- monoclinic Cu$_{2}$O$_{5}$Se in C2/c: r2SCAN+U+rVV10 net magnetization 0.00 Bohr magnetons per atom
- orthorhombic barium titanium telluride Ba$_{2}$Ti$_{2}$Te$_{5}$ in P2$_{1}$2$_{1}$2$_{1}$: DFT (r2SCAN) formation enthalpy -1.37 eV/atom
- orthorhombic chromium iron phosphide Cr$_{2}$FeP$_{3}$ in Pnma, double counting: fixed, bands: pbesol, kelvin: 600: PBEsol+DMFT at 600 K with a fixed double counting, paramagnetic charge gap of the paramagnetic DMFT solution 0.0 eV, mass enhancement m*/m from DFT+DMFT 1.92, DMFT Sommerfeld coefficient per mole of formula units 34.1 mJ/(mol K²), maximum single-axis long-lived local moment of the paramagnetic phase from DMFT 0.96 μB, largest DMFT instantaneous local moment m$_{inst}$ along the spin quantisation axis 2.19 μB
- SrLa2MnO6 in P21/m: hybrid DFT (HSE06) formation enthalpy -2.86 eV/atom